Q: What does r2SCAN give for BaCa₂MgSi₂O₈ [P3̄m1] (remark: doubtful)?
A: The mh* (harmonic average over directions) is 1.985 m_e.